DFT results

When cubic perovskite cesium calcium chloride is calculated with revPBE, the enthalpy of formation is -2.25 eV atom⁻¹.
When chalcopyrite copper gallium telluride is calculated with revPBE, the enthalpy of formation is -0.30 eV atom⁻¹. Measurements on it find a formation enthalpy of -168.2 kJ/mol.
When ZrCl3 (P63/mcm) is calculated with revTPSS (remark: it relaxed far from the starting structure), the enthalpy of formation is -1.82 eV atom⁻¹. Experiment gives ZrCl3 (phase not stated) a formation enthalpy of -179 kcal/mol (single crystal, 298.15 K).
When PbTe3Tl4 (I4/mcm) is calculated with DFT-PBE, the enthalpy of formation is -0.33 eV atom⁻¹.